Q: What does PET-OMat-S (machine-learned potential) give for Na3Sr3AsSb2 [P-62m]?
A: The volume is 31.0 Å³/atom.

Q: What does HSE12s+SOC give for Ga₅Al₂P₃Sb₄ [R3m] (ε_biax = -1.5% in the (0001) plane)?
A: The volume is 24.5 Å³/atom.

Q: What does HSE give for ordered LiSe₀.₇₅S₀.₂₅ [P3m1]?
A: The volume is 18.6 Å³/atom.

Q: What does MEAM (force field) give for intermetallic CoCu₅ [P4/mmm] (uniaxially strained by +1.5% along [001])?
A: The volume is 11.8 Å³/atom.